wurtzite CoO(0001) with 5.7 bridging OH per nm² (a model of native cobalt oxide), inhibitor layer of butanethiol (bound by BuSH + OH* → C4H9S* + H2O), lateral cell area 1.40 nm², 0.7 molecules per square nanometre by r²SCAN+rVV10 -> mean length of the S-Co bonds to the surface 2.32 Å, mean Bader charge of a molecule's largest adsorbed fragment -0.51 e, change in the cell's dipole moment from the uninhibited surface (positive if its positive end points outward) 0.06 e Å